Simulation summary

| formula | space group | system | experimental value | theory | remark | result |
|---|---|---|---|---|---|---|
| AgCaO₂ | Cmme, #67 | - | - | DFT (PBE) | - | D(E) averaged from about 0.2 eV below to about 0.2 eV above EF 0.192 states/eV per atom |
| NiSeTe | P3m1, #156 | uniaxially strained by +2% along [0001] | - | DFT (PBEsol) | - | D(E) averaged from about 0.2 eV below to about 0.2 eV above EF 0.496 states/eV per atom; mean magnitude of the group velocity on the Fermi surface 5.453 10⁵ m/s; E_strain 1.572 meV atom⁻¹; applied uniaxial stress (σ > 0 for tension) 1.273 GPa |
| CHfNTi | R3m, #160 | at the lattice parameters of HfZrCN | - | DFT (PBE) | - | D(E) averaged from about 0.2 eV below to about 0.2 eV above EF 0.367 states/eV per atom; mean magnitude of the group velocity on the Fermi surface 5.537 10⁵ m/s |
| C₂HfTa | R3̄m, #166 | - | - | optB88-vdW | - | D(E) averaged from about 0.2 eV below to about 0.2 eV above EF 0.289 states/eV per atom; mean magnitude of the group velocity on the Fermi surface 7.349 10⁵ m/s |
| Cd2BiAsTe6 | P31m | - | - | DFT (PBE) | - | D(E) averaged from about 0.2 eV below to about 0.2 eV above EF 0.577 states/eV per atom |
| MoS₁₀Sn₂W₂ | - | 2D slab | - | DFT (PBEsol) | - | D(E) averaged from about 0.2 eV below to about 0.2 eV above EF 0.216 states/eV per atom |
| BaO₆Ru₂Sr | Imm2, #44 | biaxial ε∥ = +2.4%, (001) plane | - | TPSS | - | D(E) averaged from about 0.2 eV below to about 0.2 eV above EF 0.312 states/eV per atom; spin polarization near the Fermi level -69.53 %; largest local magnetic moment (spin contribution) 1.363 μ_B |
| AuPb₂Zr | P4/nmm, #129 | - | - | DFT (PBE) | - | D(E) averaged from about 0.2 eV below to about 0.2 eV above EF 0.582 states/eV per atom |
| MoN₂Zr | P4/mmm, #123 | - | - | PW91 | - | D(E) averaged from about 0.2 eV below to about 0.2 eV above EF 0.619 states/eV per atom; mean magnitude of the group velocity on the Fermi surface 4.953 10⁵ m/s |
| Al₂NiPt | Pmn2₁, #31 | uniaxially strained by -4.5% along [010] | - | DFT-LDA | - | D(E) averaged from about 0.2 eV below to about 0.2 eV above EF 0.344 states/eV per atom |
| CdSiN2 | P-6m2 | on the lattice of ZnSiN2 | - | r²SCAN+D3(BJ) | - | D(E) averaged from about 0.2 eV below to about 0.2 eV above EF 0.330 states/eV per atom; mean magnitude of the group velocity on the Fermi surface 3.911 10⁵ m/s |
| Au₂PPbSb | Amm2, #38 | - | - | DFT (PBEsol) | - | D(E) averaged from about 0.2 eV below to about 0.2 eV above EF 0.364 states/eV per atom |
| N₅V₄Zr | R3̄m, #166 | at the lattice parameters of ZrTi₄N₅ | - | AM05 | - | D(E) averaged from about 0.2 eV below to about 0.2 eV above EF 0.762 states/eV per atom |
| Ag2CoSn | P4/nmm | +1.2% shear strain between [001] and [110] | - | DFT-LDA | - | D(E) averaged from about 0.2 eV below to about 0.2 eV above EF 0.471 states/eV per atom; E_strain 0.249 meV atom⁻¹; shear stress component 0.455 GPa |
| CuNb | R3̄m, #166 | - | - | DFT (PBE) | - | D(E) averaged from about 0.2 eV below to about 0.2 eV above EF 0.887 states/eV per atom; mean magnitude of the group velocity on the Fermi surface 5.263 10⁵ m/s |
| SbBN2 | Pmmn | at 3 GPa | - | DFT-LDA | - | D(E) averaged from about 0.2 eV below to about 0.2 eV above EF 0.288 states/eV per atom |
| Al4C2Ge | R3m | at 6 GPa | - | DFT-LDA | - | D(E) averaged from about 0.2 eV below to about 0.2 eV above EF 0.279 states/eV per atom |
| CoCu | Pmmn, #59 | - | - | revPBE | - | D(E) averaged from about 0.2 eV below to about 0.2 eV above EF 0.863 states/eV per atom; mean magnitude of the group velocity on the Fermi surface 3.144 10⁵ m/s; spin polarization near the Fermi level -62.13 %; largest local magnetic moment (spin contribution) 1.575 μ_B |
| austenite (iron) | - | - | ordered moment 0.7 μB (γ (fcc), for Fe, approximate, metastable γ-Fe at low temperature) | r2SCAN meta-GGA | not the ground state | D(E) averaged from about 0.2 eV below to about 0.2 eV above EF 0.792 states/eV per atom; mean magnitude of the group velocity on the Fermi surface 4.501 10⁵ m/s; spin polarization near the Fermi level -66.82 %; largest local magnetic moment (spin contribution) 2.925 μ_B |
| Co₃PdSi₄ | R3, #146 | - | - | r²SCAN+rVV10 | - | D(E) averaged from about 0.2 eV below to about 0.2 eV above EF 0.406 states/eV per atom |
| N₃NbTa₃Zr₂ | Cm, #8 | - | - | DFT (PBEsol) | - | D(E) averaged from about 0.2 eV below to about 0.2 eV above EF 0.316 states/eV per atom |
| WMoN2 | P63/mmc | -1.5% uniaxial strain along [0001] | - | r2SCAN meta-GGA | - | D(E) averaged from about 0.2 eV below to about 0.2 eV above EF 0.326 states/eV per atom |
| Ge₅Pb₃ | C222, #21 | - | - | r2SCAN meta-GGA | - | D(E) averaged from about 0.2 eV below to about 0.2 eV above EF 0.454 states/eV per atom |
| Si₂TaTi | Cmmm, #65 | - | - | RPBE | - | D(E) averaged from about 0.2 eV below to about 0.2 eV above EF 0.500 states/eV per atom |